[PBEsol on rescaled r²SCAN geometries] BN (space group #186), mode I cleavage on (10-10), hexagonal wurtzite, split between atomic layers originally 1.47 Å apart, B and N in both surface layers (remark: not checked against measurements): Griffith work of fracture after relaxation in a 1×1 in-plane cell (both fracture surfaces together) = 4.55 J/m², sum of the unrelaxed surface energies of the two cleavage faces (γ1 + γ2) = 8.36 J/m², peak cohesive stress in unrelaxed cleavage, approximated by the stress at r2SCAN's peak-stress opening = 83.1 GPa